DFT results

| Compound | Space group | System | Functional | Remark | Result |
|---|---|---|---|---|---|
| the gas-phase reaction TiI4 + SiH4 → TiHI3 + SiH3I | - | - | transition-state theory on ωB97M-V//PBE0-D3(BJ) | not checked against measurements | log10 of the rate per molecule in s⁻¹ under 100 Pa of the co-reactant (200 °C) -9.2; log10 of the rate per molecule in s⁻¹ under 100 Pa of the co-reactant (300 °C) -7.1; log10 of the rate per molecule in s⁻¹ under 100 Pa of the co-reactant (400 °C) -5.5 |
| 6-cation-layer brookite TiO2(100) slab in vacuum | - | Miller indices referred to a 9.2 × 5.4 × 5.1 Å cell, under +2% biaxial strain, clean surfaces | LDA on r²SCAN+rVV10 geometries | not checked against measurements | surface energy (mean of both faces, relative to the equally strained crystal) 1.04 J/m2; magnitude of the difference between its faces' vacuum levels 0.00 eV |
| free-standing (110) slab of tetragonal (P42/nmc) HfO2 with 6 cation layers | - | indices for (a, b, c) = (3.6, 3.6, 5.2) Å, 2 NH3(ads) per 26 Å² on each side | PBEsol on r²SCAN+rVV10 geometries | not checked against measurements; the film left that phase as it relaxed, and what it became depends on the search; the phase may yet survive in DFT | excess energy per surface area (mean of both faces, relative to the crystal and free NH3 at 0 K) 0.241 J/m²; energy relative to the bulk monoclinic (P21/c) phase and free NH3 at 0 K 199.9 meV per cation |
| beta-strontium disilicide | I41/amd | relaxed using the r2SCAN functional | hybrid DFT (HSE06) | - | ballistic conductance per area (across the (001) plane) 0.214 ×10¹⁵ S/m²; ballistic conductance per area (across the (100) plane) 0.316 ×10¹⁵ S/m²; ballistic conductance per area (across the (110) plane) 0.351 ×10¹⁵ S/m²; ballistic conductance per area (across the (101) plane) 0.310 ×10¹⁵ S/m²; ballistic conductance per area (across the (111) plane) 0.347 ×10¹⁵ S/m² |
| step in which adsorbed CH3C(CH3)N and adsorbed O react to give adsorbed CH3C(CH2)N and adsorbed OH on Ni(111) | - | - | r²SCAN+rVV10//rev-vdW-DF2 | not checked against measurements | reaction energy (each species adsorbed separately) 0.19 eV |
| gas-phase dissociative electron attachment e⁻ + TiCl2(NEtMe) → TiCl(NEtMe)⁻ (rearranged) + Cl | - | - | r²SCAN-D4//ωB97X-D3(BJ) | not checked against measurements | thermochemical threshold energy at 0 K 4.40 eV |
| the gas-phase dissociative ionization e⁻ + Se(SiH3)Cl → Se(SiH3) + Cl⁺ + 2 e⁻ | - | - | ωB97M-V//ωB97X-D3(BJ) | not checked against measurements | thermochemical threshold energy at 0 K 15.51 eV |
| amorphous InGaZnO_x (In/Ga/Zn molar ratio 1/3/6) | - | Zn atom (neighbours O at 1.85, 1.91 and 2.02 Å; H at 1.76 Å; nearest metal Zn at 2.85 Å; 1.76 Å from the defect) at interstitial H (charge 0; as H on metal; nearest metals Zn at 1.8 Å, Zn at 1.8 Å, Ga at 2.4 Å, Ga at 2.7 Å and Zn at 3.0 Å) | HSE06 on r²SCAN geometries | a learned potential made the glass; the structure isn't a minimum in HSE06; the isotropic part lacks core polarization; this form is never the stable one in HSE06 | isotropic ⁶⁷Zn hyperfine coupling -52.1 MHz; principal ⁶⁷Zn hyperfine value (smallest in size) -34.7 MHz; principal ⁶⁷Zn hyperfine value (middle in size) -55.3 MHz; principal ⁶⁷Zn hyperfine value (largest in size) -66.4 MHz |
| wurtzite gallium(III) nitride | P63mc | Cu_Ga, charge state 0, S = 1, approximately Cs symmetry | hybrid DFT (HSE06) | - | net spin on all the Cu atoms 0.84 electrons; net spin on all the Ga atoms 0.02 electrons; net spin on all the N atoms 1.15 electrons |
| clean CoSi2(111) surface with Si–Co–Si trilayer termination | - | Zr atom (bonded to 4 N, and to 3 Co of the surface) of intact adsorbed Zr(NEtMe)4, coverage 0.91 × 10¹⁴ cm⁻² | RPBE ΔSCF on r²SCAN+rVV10 geometries | its lab check passed, but had no case like this; its calibration, in a metal, may not carry over; less sure for a transition metal in a compound | core-level Zr 3d5/2 binding energy (from the Fermi level, calibrated to one measured line) 180.38 eV |
| amorphous InGaZnO_x (In/Ga/Zn molar ratio 2/2/1) | - | O atom (of a hydroxyl; neighbours Ga at 1.89 Å (which has 4 O), Zn at 2.15 Å (5 O); H at 0.967 Å; 0.97 Å from the defect) at interstitial H (charge +1; as a hydroxyl; nearest metals Ga at 2.3 Å, Zn at 2.6 Å, Ga at 2.9 Å, In at 3.1 Å and Ga at 3.2 Å) | HSE06 ΔSCF on r²SCAN geometries | a learned potential made the glass; includes a lasting rearrangement of the glass; without the cell's charged background, about 0.2 eV higher per unit of positive charge | core-level O 1s binding-energy shift (relative to its element's mean in the defect-free film) 1.75 eV |
| aqueous conversion of [Sc(SO4)(H2O)5]⁺ (pentagonal bipyramidal, singlet, ligand bound by 2 sulfuryl O) to [Sc(SO4)(H2O)7]⁺ (square antiprismatic, singlet, ligand bound by 1 sulfuryl O) | - | balanced by liquid water; ligand, in any protonation state: sulfate | LC-ωPBE-D3(BJ)/SMD//B3LYP-D4 with no outer waters | not checked against measurements | standard Gibbs energy change at 25 °C 37.4 kJ/mol |